Within r2SCAN+rVV10, WOCl$_4$ (I4, #79) (biaxial ε$_∥$ = -0.5%, (001) plane) is found to have a strain along the (001) plane normal of 0.097 %.